DFT results

## C (No. 227), As_i, charge state +2, 1 unpaired electron, free-carrier scattering neglected, defect concentration 1 × 10²⁰ cm⁻³
r²SCAN + T-matrix and Boltzmann transport results
remark: this method missed its lab check on dopants that give free carriers; leaves out scattering by the defect's spin or reorientation
lattice thermal conductivity κ_L at 300 K for a boundary mean free path of 20 nm: 54.8 W/mK
lattice thermal conductivity κ_L at 300 K for a boundary mean free path of 100 nm: 123 W/mK
lattice thermal conductivity κ_L at 300 K for a boundary mean free path of 1000 nm: 197 W/mK

## gaseous SbHBr2, name: dibromohydridoantimony
CCSD(T)//ωB97X-D3(BJ) results
remark: not checked against measurements
IE_v: 9.74 eV
adiabatic ionization potential with rearrangement of the cation: 9.07 eV
EA (vertical): 0.45 eV
EA_ad: 1.95 eV
anion VDE: 3.55 eV

## H–Au pair (neutral atoms, isolated), lowest electronic state obtained, classical binary collision, repulsive part of the potential only, energy in the centre-of-mass frame
scalar-relativistic ωB97M-V results
remark: not checked against measurements
transport cross section at 100 eV: 1.17 Å²
transport cross section at 300 eV: 0.597 Å²
transport cross section at 1000 eV: 0.235 Å²
transport cross section at 3000 eV: 0.0868 Å²

## clean (111) surface of aluminum, surface Al atom (bonded to 6 Al, and to Cl of the adsorbate; 0.3 Å above the adsorbate-free surface's top heavy atom) beside intact adsorbed HfCl4, adsorbed at a surface density of 0.91 × 10¹⁴ per cm²
r²SCAN ΔSCF on r²SCAN+rVV10 geometries results
remark: its lab check passed, but had no case like this
Al 2p3/2 core-level binding energy (CLBE, Fermi-level reference, aligned to one measured peak): 73.15 eV
Al 2p3/2 core-level shift with respect to the substrate line: 0.50 eV
Al 2p3/2 initial-state shift vs. the substrate line: 0.50 eV
ΔBE_final(Al 2p3/2) vs. substrate peak: 0.00 eV

## Heusler LuCu2In, r2SCAN-optimized geometry
LAK + Boltzmann transport with a constant mean free path results
remark: not checked against measurements
three-axis-averaged transverse orbital Δρ/ρ(0) at Bℓ = 100 T nm (ℓ the mean free path): 1.2 %
three-axis-averaged transverse orbital Δρ/ρ(0) at Bℓ = 1000 T nm (ℓ the mean free path): 47 %
longitudinal orbital MR (three-axis average, field × mean free path = 100 T nm): 0.63 %
longitudinal orbital MR (three-axis average, field × mean free path = 1000 T nm): 11 %

## amorphous SiO2 with 4.1 OH per nm², reaction O-H* + HfI4 → O-HfI3* + HI at a full inhibitor layer of acetic acid (bound by AcOH + OH* → C2H3O2* + H2O; 3.4 per nm²), less one molecule per cell,, 1.45 nm² cell, gas at 10 Pa
transition-state theory on optB88-vdW//r²SCAN+rVV10 results
remark: not checked against measurements; an unconfirmed saddle; one patch of a glass that a learned potential made; the slab has a lower form; with estimated vibrations
Arrhenius activation energy referenced to the adsorbed state at 250 °C: 0.46 eV
lg(k/s⁻¹) for the reaction starting from the adsorbed state, 250 °C: 8.7
log10 k_r (reverse reaction, k_r in s⁻¹) at 250 °C: 8.9
log10 of the reactive sticking probability at 250 °C: 0.0

## Nb5Si3B (No. 193), r2SCAN-optimized geometry
r²SCAN + spin-orbit coupling + Boltzmann transport with a constant mean free path results
remark: not checked against measurements
three-axis-averaged transverse orbital Δρ/ρ(0) at Bℓ = 100 T nm (ℓ the mean free path): 4.2 %
three-axis-averaged transverse orbital Δρ/ρ(0) at Bℓ = 1000 T nm (ℓ the mean free path): 84 %
longitudinal orbital MR (three-axis average, field × mean free path = 100 T nm): 1.8 %
longitudinal orbital MR (three-axis average, field × mean free path = 1000 T nm): 26 %

## a Si dangling bond (backed by three Si) near the interface of HfO2 on Si(001), 0.7 Å into the Si from interface 2, the lower (001) face of Si against HfO2, total charge 0, reaction: Si• + H2O → Si-OH + H
RPBE + transition-state theory with a kT/h prefactor results
remark: one path at one site in one model; the released atom ends up bonded, not free; an end point may not be fully relaxed; more than one step, with one saddle converged; not checked against measurements
log10 of the ZPE-corrected forward rate constant in s⁻¹ at 125 °C: 10.6
log10 of the ZPE-corrected forward rate constant in s⁻¹ at 400 °C: 11.8

## transition state of the gas-phase ligand exchange Ru(CH3)Cp(CO)2 + BH3 → RuHCp(CO)2 + BH2CH3, singlet reaction channel
ωB97X-D3(BJ) results
breaking ruthenium–carbon bond distance: 2.49 Å
Mayer bond order (MBO) of the Ru–C bond being broken: 0.36
breaking boron–hydrogen bond distance: 1.22 Å
Mayer bond order (MBO) of the B–H bond being broken: 0.81
r_Ru–H (forming bond): 2.43 Å
Mayer's bond order for the nascent ruthenium-hydrogen bond: 0.10

## amorphous In-Ga-Zn oxide (In:Ga:Zn = 4:2:3), Ga atom (bonded to 4 O and 1 H; to 4 O without the defect; 2.06 Å from the defect) at interstitial H (charge -1; as H on metal; nearest metals In at 1.9 Å, Ga at 2.0 Å, Ga at 2.1 Å, Ga at 2.8 Å and Zn at 3.4 Å)
r²SCAN results
remark: not checked against measurements; a learned potential made the glass; usually not the lowest form at this charge; without the cell's charged background, about 0.2 eV higher per unit of positive charge; with the core hole its sign may differ
initial-state chemical shift of the Ga 1s binding energy from its mean in the defect-free film: 0.12 eV
Ga 1s binding energy shift without final-state effects, relative to the same atom in the absence of the defect: 0.04 eV

## β-Si3N4(0001) surface with 6.0 F atoms and 6.0 NH groups per nm², etch step (*N)2(*NH)SiF + HF(g) + H2O(g) → (*N)2SiF2···*NH2 + H2O(g) (HF adding across the Si-N back bond (to *NH), with H2O as the proton's relay), 1.50 nm² supercell
transition-state theory on HSE06-D3(BJ)//r²SCAN+rVV10 with a CCSD(T) cluster correction results
remark: r2SCAN+rVV10 missed its lab check on barriers
log10 of the elementary-step rate constant in s⁻¹ from the adsorbed state at T = 25 °C: -15.6
log10 of the elementary-step rate constant in s⁻¹ from the adsorbed state at T = 250 °C: -4.8
log10 of the elementary-step rate constant in s⁻¹ from the adsorbed state at T = 600 °C: 0.9

## amorphous Si44N62H26 (a model of SiN:H at 20 at.% H concentration), reaction Si-H + H2O → Si-OH + H2 of one molecule with one Si-H bond, one site selected for low TS energy, d(Si–H) = 1.49 Å, attacked Si with 1 H and 3 N neighbors, leaving H with 1 Si
r²SCAN on r²SCAN+rVV10 geometries results
remark: the same calculation in r2SCAN+rVV10 missed its lab check on reaction energies; the glass is a bond-switching model
overall reaction energy from the separated molecule and glass to the reacted glass and gaseous by-product (negative if exothermic): -1.29 eV

## transition state in the aqueous cleavage of the Ge-H bond of GeH(GeH3)2-H (a cluster model of germanium) by HF2⁻, 3 further explicit waters, etchant at 1 mol/L, direct path with no adduct; at this point: Ge-F forms, Ge-H breaks and H transfer
ωB97M-V/SMD//B3LYP-D4 results
WBI(Ge–H_leaving): 0.33
IAO partial charge of the central Ge: 0.45 e
net atomic charge of the leaving H from IAO population analysis: -0.25 e
Wiberg bond order (WBO) of the forming germanium–fluorine bond: 0.35

## N–Zn pair (neutral atoms, isolated), lowest-lying state found, rV(r)/(Z_1Z_2) in atomic units
scalar-relativistic r²SCAN results
remark: not checked against measurements
V(r)/[Z₁Z₂e²/(4πε₀r)] at a separation of 0.9 Å: 0.0141
V(r)/[Z₁Z₂e²/(4πε₀r)] at a separation of 1 Å: 0.00972
V(r)/[Z₁Z₂e²/(4πε₀r)] at a separation of 1.1 Å: 0.00643
V(r)/[Z₁Z₂e²/(4πε₀r)] at a separation of 1.2 Å: 0.00408
V(r)/[Z₁Z₂e²/(4πε₀r)] at a separation of 1.3 Å: 0.00246
V(r)/[Z₁Z₂e²/(4πε₀r)] at a separation of 1.4 Å: 0.00139

## the reaction SiCl* + H* → HCl* + Si* on Si-terminated hexagonal MoSi2(10-11)
RPBE//rev-vdW-DF2 results
remark: not checked against measurements
ΔE_rxn (species adsorbed separately): 1.16 eV

## surface reaction C2H4_ads → CH2CH_ads + H_ads on Ir(111) with 3.9 × 10¹⁴ cm⁻² of preadsorbed C, 1.03 nm² surface supercell
harmonic transition-state theory on r²SCAN+rVV10//rev-vdW-DF2 results
remark: the same calculation in rev-vdW-DF2 missed its lab check on clean surfaces' barriers; the layer rearranges into a lower form than its reference; the search may have missed a lower arrangement of the layer
log10(k_rev/s⁻¹) at 300 °C, per site at unit coverages: 9.6

## gaseous IrH(CO)4⁻, doublet, anion of: tetracarbonylhydridoiridium
ωB97X-D3(BJ) results
ZPE: 1.039 eV

## monoclinic HfO2, Lu_Hf, total spin moment of 1 μB in the 0 charge state and 0 μB in the -1 charge state
HISS results
remark: the same atoms are lower as another defect; such values missed their lab check
effective vibrational quantum ħΩ at charge 0 along the generalized coordinate Q between charge states 0 and -1: 28 meV
Franck–Condon energy E_FC in final charge state -1, from the ground-state geometry of initial charge state 0: 1.43 eV
Huang–Rhys factor in charge state -1, starting from the geometry of charge state 0: 42
effective vibrational quantum ħΩ at charge -1 along the generalized coordinate Q between charge states 0 and -1: 30 meV
emission linewidth at 0 K for electron capture by the 0 charge state: 0.55 eV

## wurtzite GaN with 16.7% Ca and 16.7% Hf on the cation sublattice, (0001) film, biaxial strain ε = -2%, one Ga32Ca8Hf8N48 quasirandom cell, no domain walls
r²SCAN results
remark: the same calculation in r2SCAN+rVV10 missed its lab check
effective d33 of a film clamped by its substrate, along the film normal: 3.03 pm/V

## dissociation of adsorbed Al(C2H5)F into Al(C2H5)* and F* on Al-terminated RuAl(100)
harmonic transition-state theory on rev-vdW-DF2 results
remark: this method missed its lab check on barriers
log10 of the forward rate coefficient in s⁻¹ at 200 °C: 4.5
log10 of the forward rate coefficient in s⁻¹ at 300 °C: 6.0
log10 of the forward rate coefficient in s⁻¹ at 400 °C: 7.0
log10(k_rev/s⁻¹) at 300 °C, per site at unit coverages: 10.5

## acetylacetone (enol) adsorbed on bare β-Mo2N(001), coverage 0.69 per nm², intact
r²SCAN+rVV10 results
remark: this method missed its lab check; the surface is metastable, as it has a lower form
adsorption energy E_ads (negative = exothermic): -3.00 eV

## aqueous [TiOF(H2O)4]⁺, octahedral, singlet
B3LYP-D4/C-PCM with 12 explicit outer waters results
average Ti–F bond length: 1.874 Å
average titanium–oxo bond length: 1.645 Å
mean Ti–O(aqua) distance: 2.184 Å
number of solute–H···OH₂ hydrogen bonds to the outer waters: 8
number of hydrogen bonds accepted from outer-sphere water molecules: 4

## dissociative electron attachment to gas-phase NiOCl yielding O⁻ and NiCl
PBE0-D3(BJ)//ωB97X-D3(BJ) results
remark: not checked against measurements
thermodynamic threshold (T = 0 K): 2.14 eV

## an isolated pair of neutral Fe and Pb atoms, lowest electronic state found, classical scattering by the repulsive part of the potential, Fe striking Pb at rest, by laboratory energy
scalar-relativistic r²SCAN results
remark: not checked against measurements
S_n(E = 127 eV): 204 eV Å²
S_n(E = 381 eV): 384 eV Å²
S_n(E = 1270 eV): 707 eV Å²
S_n(E = 3809 eV): 1170 eV Å²

## adsorbed In cluster of size n = 5 on an isolated MoS2 monolayer with a 1/16 fraction of S vacancies in its top S plane, most stable configuration found, no reaction with the surface
rev-vdW-DF2 results
remark: the same calculation in r2SCAN+rVV10 missed its lab check; each separated part has a vacancy of its own; the flat form isn't level
energy gain per atom on clustering of isolated adatoms (positive if clustering is favourable): -0.34 eV
reaction energy for cluster(N) → cluster(N−1) + isolated adatom, all adsorbed: -0.70 eV
energy required to break up into separate 3- and 2-atom clusters on the surface: -0.55 eV

## LaOs4B4 (No. 86), r2SCAN-optimized geometry
LAK + Boltzmann transport with a constant mean free path results
remark: the same calculation in r2SCAN missed its lab check
ordinary Hall coefficient R_0 at 295 K in a weak field parallel to a (negative for electron-like carriers): 4.39 ×10⁻¹⁰ m³/C
initial slope dρ_H/dB of the ordinary Hall resistivity at 295 K for B ∥ c (negative if electron-like): 3.06 ×10⁻¹⁰ m³/C
direction-averaged initial slope dρ_H/dB of the ordinary Hall resistivity at 295 K (negative if electron-like): 3.95 ×10⁻¹⁰ m³/C

## reaction SnOBr2(g) → SnOBr(g) + Br(g)
PBE0-D3(BJ)//ωB97X-D3(BJ) results
remark: not checked against measurements
dissociation energy at 0 K: 2.30 eV

## SiO2 on (1-100) 4H-SiC, Si atom (bonded to 4 C at 1.84 to 1.91 Å; 1.8 Å from the defect's centre; 1.1 Å into the 4H-SiC from the interface) at a C dangling bond (backed by three Si) (charge 0; spin moment 1 μB; 1.4 Å into the 4H-SiC from the interface) in a stack
r²SCAN ΔSCF on HSE06 geometries results
remark: atoms' shifts narrowly missed their lab check; one small model of the interface; the mean of any spin-split line; the frozen core made Si's shifts 12% too large in test molecules
ΔE_B(Si 2p) relative to the same atom in the defect-free system: -0.07 eV

## bare TiN(100), ordered monolayer of the phosphonic acid C8H19O3P (R-PO(OH)2 → RPO3* + H2, R = octyl), 4.48 molecules per nm², 2 per cell
rev-vdW-DF2 results
remark: this kind of calculation missed its lab check; such tilts were far too large
average tail tilt angle from the surface normal: 39.5 deg

## Ni/Ta(110) (single adatom)
GGA-PBEsol results
remark: the same calculation in r2SCAN+rVV10 missed its lab check on metal adatoms
adatom binding energy relative to the free atom (negative = bound): -5.596 eV

## B-doped wurtzite AlN with B on 4.17% of cation sites, (0001) film, biaxial strain ε = -1%, one Al46B2N48 quasirandom cell, no domain walls
LDA results
remark: not checked against measurements
elastic tensor component C11: 424 GPa
elastic tensor component C12: 161 GPa
elastic tensor component C13: 116 GPa
elastic tensor component C33: 410 GPa
elastic tensor component C44: 114 GPa

## wurtzite AlN (P63mc), Mn on Al's site, in its lowest form at each charge
DD-r²SCAN results
remark: not checked against measurements
lowest eigenvalue of the elastic dipole tensor in charge state -1, with the Fermi level at the VBM (positive for lattice expansion): 2.7 eV
middle eigenvalue of the elastic dipole tensor, charge state -1, E_F at the valence band maximum (positive for lattice expansion): 12.7 eV
largest elastic dipole eigenvalue at charge -1, Fermi energy at the valence-band maximum (positive if the lattice expands): 12.7 eV